Ba3Nb4O12 in Im-3m was studied in Boltzmann equation in r²SCAN (remark: without scattering by electrons; metallic, and in good metals electrons carry most of the heat; the lattice part leaves out scattering by electrons, so may be too high), where its electronic thermal conductivity at 300 K from the Wiedemann–Franz law (r2SCAN) equals 39.00 W/m-K, its anisotropy factor κ_lat(max)/κ_lat(min) at T = 300 K from the BTE with the r2SCAN meta-GGA equals 1.00, its κ_lat along the lowest-conductivity axis (T = 300 K, r²SCAN) equals 9.35 W/m-K and its average lattice thermal conductivity at 300 K from the Boltzmann transport equation with r2SCAN equals 9.35 W/m-K.